PBEsol on r2SCAN+rVV10 geometries run on free-standing (0001)-cut membrane of corundum-structured Al₂O₃ (R-3c) comprising 7 cationic layers, indexed with a 4.8 × 4.8 × 13.0 Å unit cell, 2×2 lateral cell, unpassivated faces, 2 Ca at Al sites plus 1 vacant O site per 78 Å² cell, dopants in the outermost cation layer (remark: not checked against measurements) finished: solution energy (taking up rock-salt CaO and giving off corundum) = 0.583 eV per Ca, doping-induced change in the vacuum level difference (dopant-side surface minus opposite surface) = 1.14 eV